Simulation summary

LAK on r2SCAN geometries gives a Zn atom (bonded to 3 O and 1 H; to 4 O without the defect; 1.78 Å from the defect) at an O vacancy holding two H (charge 0; as two H on metals; the missing O was bonded to 2 In, 1 Ga and 1 Zn; nearest metals Ga at 1.7 Å, Zn at 2.1 Å, In at 2.5 Å, In at 2.8 Å and Ga at 2.9 Å) in InGaZnO4 (amorphous, low density, 5.53 g/cm³) (remark: such values missed their lab check; a learned potential made the glass; the sign means little, as η is near 1) a ⁶⁷Zn quadrupole coupling constant (C_Q) of 24.8 MHz.